Simulation summary

At the HSE06@PBE level, the (010) face of AlLi4O6Ta in Amm2, #38 (15.5 Å thick layer) shows a calculated direct band gap of 5.459 eV.
At the SevenNet-0 (machine-learned potential) level, a substitutional cadmium impurity at the aluminum site (Cd_Al) (11-fold site) in Al3Pt2 in P-3m1, #164 (-0.8% (0001) epitaxial strain, dopant fraction 1/27) shows a substitution energy E_sub of 1.22 eV.
At the revPBE level, the (11-20) face of FNiV in R3m, #160 (6.6 Å thick layer) (remark: doubtful: it includes the strain energy of another functional's geometry) shows a surface energy per unit area of 1.08 J m-2.
At the r2SCAN level, a neutral tellurium-on-indium antisite (Te_In) in AgInTe2 in R-3m, #166 (pure-element reservoirs, 28-atom supercell) shows an energy of formation of 0.92 eV.
According to r²SCAN+D4, a sheet of BeCl2 in P-3m1 (2 layers) has an electron affinity χ of 1.45 eV.
According to PBEsol0, CuPt-ordered GaP0.5As0.5 has a calculated energy gap of 2.10 eV. Experimentally, GaP0.5As0.5 (alloy, F-43m) has a band gap of 2.05 eV.
At the PBE level, the (010) face of monoclinic NbO4Y (16.4 Å thick layer) shows an electron affinity χ of 3.57 eV.
At the LDA level, a neutral vacancy on the tantalum sublattice (V_Ta) (site 2 of 3) in C2SiTa in P3m1, #156 (pure-element reservoirs, 36-atom supercell) shows an energy of formation of 4.27 eV.